Q: What does DFT-PBEsol give for the intermetallic Sc$_{2}$CuGa$_{2}$ (010) surface (C2/m) (thickness t = 8.2 Å)?
A: The surface energy is 1.7 J/m².

Q: What does hybrid DFT (HSE06) give for the InAu$_{2}$SbBi$_{2}$ (11$\bar{2}$0) surface (R3m) (thickness t = 7.1 Å) (remark: doubtful)?
A: The density of states within about 0.2 eV of the Fermi level is 0.332 states/eV per atom.